First-principles data

## NiCl$_{2}$ adsorbed on a silicon-terminated NiSi$_{2}$(111) slab precovered with 7.8 hydrogen atoms per nm², simulation cell of 1.15 nm² in the surface plane
rev-vdW-DF2 results
remark: this method missed its lab check on clean surfaces; the layer rearranges into a higher form than its reference, and a lower one may exist; it may split as it lands
adsorption energy (negative values indicate binding): -2.49 eV
ΔE$_{ads}$ relative to the clean surface (positive = weaker adsorption): 0.69 eV

## a-Ga-Zn-O (cation ratio Ga:Zn = 2:1), O atom (bonded to 2 Ga and 1 Zn at 1.83 to 2.01 Å), defect-free, melt-quenched sample 5
HSE06 on r2SCAN geometries results
remark: such values missed their lab check; a learned potential made the glass
oxygen-17 quadrupolar coupling C_Q: 5.35 MHz

## Ni$_{2}$Al$_{3}$ [P-3m1, trigonal], diffusion of interstitial argon, maximum over directions in the (001) plane, p(Ar) = 1 bar, assuming infinite dilution and no compound formation
PBEsol + harmonic transition-state theory on rescaled r2SCAN geometries and vibrations results
remark: not checked against measurements; one saddle of the network is mostly a move of host atoms, with an assumed prefactor; reaching this path from the most stable site may cost more
log₁₀[Φ/(atoms m⁻¹ s⁻¹)] at 100 °C: -82.0
log₁₀[Φ/(atoms m⁻¹ s⁻¹)] at 400 °C: -38.6
log₁₀[Φ/(atoms m⁻¹ s⁻¹)] at 800 °C: -18.5

## TaB$_{2}$ [P6/mmm, hexagonal], yttrium on the tantalum site (YTa)
RPBE on r2SCAN geometries results
remark: not checked against measurements
defect formation energy of dissolved Y, chemical potentials fixed by bulk Y and bulk Ta: -0.18 eV

## ZrSiO$_{4}$ [I4$_{1}$/amd, tetragonal], hydrogen interstitial paired with lanthanum on the zirconium site ($\mathrm{H_{i}}$–$\mathrm{La_{Zr}}$), charge +2, spin 1, about C1 symmetry, nucleus: Si with 4 O at 1.60 to 1.64 Å, 1.64 Å from the atom with the most spin
PBEsol on HSE06 geometries results
remark: the defect's images may have set the spin's place
spin-up minus spin-down electron count in the atom's Voronoi cell: -0.009 electrons

## bare bixbyite In2O3(111), surface O atom (bonded to 3 In, and to Hf of the adsorbate; 0.2 Å below the adsorbate-free surface's top heavy atom; one of 3 alike) beside reacted HfCl4 (split into Cl3Hf (on In and O) and Cl (on In)), coverage 0.56 per nm²
r2SCAN ΔSCF on r2SCAN+rVV10 geometries results
remark: its lab check passed, but had no case like this; other products may be lower
O 1s BE (vs. E$_{vac}$ of the adsorbate-free surface, one-point calibration to experiment): 535.34 eV
O 1s chemical shift referenced to the substrate's own O 1s line: 0.40 eV
O 1s core-level shift excluding final-state screening, relative to the same line of the substrate: 0.25 eV
final-state contribution to the O 1s core-level shift relative to the substrate peak: 0.15 eV

## a-Ga-Zn-O (cation ratio Ga:Zn = 5:1), Zn atom (neighbours O at 1.91, 1.95, 1.99 and 2.03 Å; nearest metal Ga at 2.83 Å; 2.49 Å from the defect) at an O vacancy (charge +2; the missing O was bonded to 2 Ga and 1 Zn; nearest metals Ga at 2.0 Å, Ga at 2.1 Å, Zn at 2.5 Å, Ga at 3.6 Å and Zn at 3.7 Å)
r2SCAN ΔSCF results
remark: not checked against measurements; a learned potential made the glass; without the cell's charged background, about 0.2 eV higher per unit of positive charge
Zn 2p core-level shift (CLS) from the mean Zn binding energy in the pristine film: 0.59 eV

## reaction Rh(MeCp)(chd)* + O* → Rh(MeCp)* + cyclo[CH(O)CH2CH2CHCHCH]* on Rh(111), chd: 1,3-cyclohexadiene
RPBE//rev-vdW-DF2 results
remark: only an estimate, as no saddle converged; further bonds break past the saddle
E$_{a}$ relative to separately adsorbed reactants: 2.86 eV

## gaseous HfCl2(OH), name: dichloro(hydroxo)hafnium
binary-encounter-Bethe (BEB) theory on G0W0 levels//ωB97X-D3(BJ) results
remark: not checked against measurements
electron-impact total ionization cross section (TICS) at 50 eV: 12.9 Å²
electron-impact total ionization cross section (TICS) at 70 eV: 13.5 Å²
electron-impact total ionization cross section (TICS) at 100 eV: 13.0 Å²
electron-impact total ionization cross section (TICS) at 200 eV: 10.2 Å²
electron-impact total ionization cross section (TICS) at 500 eV: 5.93 Å²
electron-impact total ionization cross section (TICS) at 1000 eV: 3.58 Å²

## HfSiO4 [I41/amd], Cu on Hf's site, charge +1, spin 2, about C1 symmetry, nucleus: Hf with 8 O at 2.07 to 2.28 Å, 3.88 Å from the atom with the most spin
HSE06 results
remark: hardly checked against measurements for such a metal; a lower, rearranged state exists; the isotropic part lacks core polarization
isotropic component of the ¹⁷⁷Hf hyperfine tensor: -4.63 MHz
axial part (A∥ − A$_{iso}$)/2 of the ¹⁷⁷Hf hyperfine tensor: -0.18 MHz

## ordered Ga$_{0.5}$Al$_{0.5}$Sb [P-4m2, tetragonal], tantalum interstitial ($\mathrm{Ta_{i}}$), chemically ordered alloy, growth conditions giving the lowest formation energy, Δμ(Ta) = -0.41 eV with respect to elemental Ta
r2SCAN+rVV10 with HSE06 band edges results
remark: a lower state may be missing; not checked against measurements
defect formation energy ΔH$_{D}$,q (q = +3, E$_{F}$ = E$_{V}$): 2.94 eV
defect formation energy ΔH$_{D}$,q (q = +2, E$_{F}$ = E$_{V}$): 2.59 eV
defect formation energy ΔH$_{D}$,q (q = +1, E$_{F}$ = E$_{V}$): 3.07 eV
defect formation energy ΔH$_{D}$,q (q = 0, E$_{F}$ = E$_{V}$): 3.87 eV
defect formation energy ΔH$_{D}$,q (q = -1, E$_{F}$ = E$_{V}$): 5.05 eV
ΔH$_{f}$ (E$_{F}$ = E$_{VBM}$ + E$_{g}$/2): 3.62 eV

## a-In–Ga–Zn–O with cation ratio In:Ga:Zn = 10:1:1, In atom (bonded to 5 O; 2.87 Å from the defect) at an O vacancy (charge 0; the missing O was bonded to 3 In and 1 Zn; nearest metals In at 2.1 Å, In at 2.1 Å, Zn at 2.6 Å, In at 2.9 Å and Zn at 3.7 Å)
HSE06 on r2SCAN geometries results
remark: such values missed their lab check, which had only other elements; a learned potential made the glass
nuclear quadrupole interaction constant C_Q(¹¹⁵In): -388 MHz